Computed values

crystal, case, theory, remark, per-cell infrared absorption intensity summed over x and y in the surface plane [km/mol]
"hydroxylated α-cristobalite SiO2(101) (single silanols, 4.9 OH/nm²)", "band of the Hf-Cl stretch of Cl bonded to Hf (mixed with the bend of OH bonded to C and Hf; one mode per cell) at the reacting site after the step O-HfCl3* + glycol → O-HfCl2(OCH2CH2OH)* + HCl (earlier: HfCl4 binds at O-H and loses Cl as HCl), A_cell = 1.6 nm²", DFT-PBEsol, "not checked against measurements; another conformer than in r2SCAN+rVV10; the product may have lower forms; less sure, as it couples to atoms that were held; rough, from few k-points", 38